compound  symmetry  system  functional  remark  density of states within about 0.2 eV of the Fermi level [states/eV per atom]
GeVCSn  R3m, rhombohedral  4 GPa  rev-vdW-DF2  doubtful: the average over energy may be far from the value at the Fermi level itself, and can even change the other way  0.588